{"formula": "β-GaS", "sg": "P63/mmc, No. 194", "xc": "HSE", "calculated maximum gap around the Fermi energy [eV]": 2.393, "calculated HOMO-LUMO gap [eV]": 2.393, "experiment": "band gap 2.59 eV (hexagonal, indirect)"}
{"formula": "In3Al3PSb5", "sg": "P3m1, No. 156", "xc": "HSE", "calculated maximum gap around the Fermi energy [eV]": 0.293, "calculated HOMO-LUMO gap [eV]": 0.293}
{"formula": "In5Al3P7Sb", "sg": "Pm", "case": "As substituting for P (site 7 of 7), 1 in 14", "xc": "HSE", "calculated maximum gap around the Fermi energy [eV]": 1.431, "calculated HOMO-LUMO gap [eV]": 1.431}
{"formula": "Sc5In2AlN8", "sg": "P2/m, No. 10", "case": "neutral H_i center, 32-atom supercell", "xc": "HSE", "calculated maximum gap around the Fermi energy [eV]": 2.210, "calculated HOMO-LUMO gap [eV]": 0.000}